At the HSE06 hybrid DFT level, Al2SSe2 (space group No. 9) (uniaxial strain ∥ [001]: +1%) shows a theoretical band gap of 3.68 eV. At the HSE06 hybrid DFT level, HfFeZn4 intermetallic (space group No. 216) shows a theoretical band gap of 0.15 eV. According to vdW-DF2, Hf2VS6 (space group R-3) (at 2 GPa) has a theoretical band gap of 0.00 eV. At the HSE12s level, Ge9Si7 (space group No. 156) shows a theoretical band gap of 0.82 eV.